## wurtzite BeO, 180° domain wall, (21-30) wall plane, IDB* domain wall, kink-to-kink distance 2½ cells, elementary step carried by the kinks already present
r2SCAN+rVV10 results
remark: not checked against measurements; small changes of the gap are unreliable
theoretical band gap (of a single domain, on the supercell's k-mesh): 8.54 eV
theoretical band gap (with the walls, on the supercell's k-mesh): 8.45 eV
valence band edge relative to a single domain's: 0.08 eV
conduction band edge relative to a single domain's: -0.02 eV

## the reaction CH3OH* → CH2OH* + H* on Si-terminated PtSi(011) (axes b < a < c)
harmonic transition-state theory on RPBE//rev-vdW-DF2 results
log10 of the forward rate constant in s⁻¹ (200 °C): -0.4
log10 of the forward rate constant in s⁻¹ (300 °C): 2.0
log10 of the forward rate constant in s⁻¹ (400 °C): 3.7
log10 of the backward rate constant in s⁻¹ (300 °C, per site at unit coverages): -3.9
log10 of the reaction probability per collision from the gas (300 °C): -12.7

## GaInO4Zn [P2/m], Zn-on-In antisite defect (Zn_In), ordered cation distribution, stable (not metastable) configuration for each charge state
DD-r2SCAN results
remark: the supercell may bias an open shell's anisotropy; not checked against measurements
slope of the formation energy with tensile biaxial strain in the (001) plane (charge +1, Fermi level at the valence band top): 92 meV/%
slope of the formation energy with tensile strain under uniaxial stress along [100] (charge +1, Fermi level at the valence band top): 47 meV/%

## Si substituting for Mo at the tetragonal MoSi2(110)/N-terminated TiN(111) coincidence interface, Mo replaced by an antisite 0.2 Å from the interface, coverage one antisite per 0.71 nm², 4 and 9 surface cells matched, relative rotation 0.1°, TiN strained 0.9% and 0.6%
DFT (r2SCAN) results
remark: not checked against measurements; an idealized interface, with no sites tried inside the TiN; the antisite atom relaxes over 1 Å off that site
segregation energy from a substitutional site in bulk MoSi2 (negative if bound): -5.84 eV